Computed values

DFT (PBEsol) run on Eu2CdBi2 in Cmc21 finished: density of states within about 0.2 eV of the Fermi energy = 1.172 states/eV per atom, spin polarisation near the Fermi level = 96.75 %, highest spin magnetic moment among all atomic sites = 6.898 Bohr magnetons